First-principles data

Calculations on rhombohedral In2CaGeO6 in R-3 with MACE-MPA-0 (machine-learned potential) yield an isotropic shear modulus μ (Hill approximation) of 52.47 GPa, an aggregate Young's modulus Y (VRH) of 131.7 GPa, an elastic stiffness coefficient c11 of 245.0 GPa, an elastic stiffness coefficient c12 of 92.80 GPa, an elastic stiffness coefficient c13 of 30.78 GPa and an elastic stiffness coefficient c33 of 104.1 GPa. Calculations on monoclinic BiNa5O5 in C2/m (in the unit cell of Ag5BiO5) with HSE06 yield a calculated E_gap of 2.3 eV. Calculations on triclinic C6H28N6S6Pb2 in P-1 with mBEEF (remark: doubtful: it includes the strain energy of another functional's geometry) yield an E_f of -0.2 eV per atom. Calculations on tetragonal HoNaRb2F6 in I4/m with PBEsol yield a unit-cell edge length a of 6.209 Å, a unit-cell edge length c of 8.920 Å, a density of 4.567 g/cm^3 and an average nearest-neighbor distance ⟨d_NN⟩ of 2.320 Å. Calculations on orthorhombic CuScBaSe3 in Cmcm (+1.5% [100] uniaxial strain) with HSE06 yield a calculated E_gap of 1.6 eV. Calculations on scheelite-type BaWO4 in I41/a (-0.75% biaxial strain in the (001) plane) with PET-OMat-S (machine-learned potential) yield a V/N of 18 Å³ per atom. Calculations on orthorhombic NiPtFe in Amm2 with PBEsol yield an E_f of -0.2 eV per atom. With rVV10, we obtain for C5H4N2O3Te2 in P-1 a unit-cell edge length a of 6.350 Å, a lattice parameter b of 8.196 Å, a density of 3.051 g/cm^3 and an average nearest-neighbor distance ⟨d_NN⟩ of 1.290 Å. Calculations on CsCl-type cobalt aluminide with EAM (force field) (remark: without LO-TO splitting) yield a highest phonon wavenumber at q = 0 (without LO–TO splitting) of 293 cm-1. Calculations on MgCd2Zn3Te6 in Pmm2 with DD-r²SCANH yield a calculated smallest valence-to-conduction band gap at the same k-point of 2.331 eV. With r²SCAN, we obtain for tetragonal Pd12Mn3Mo in P4/mmm a magnetization M of 0.9 Bohr magnetons per atom. With rev-vdW-DF2, we obtain for monoclinic AsNS2F6 in C2/m (under an applied pressure of 8 GPa) a calculated E_gap of 1.6 eV.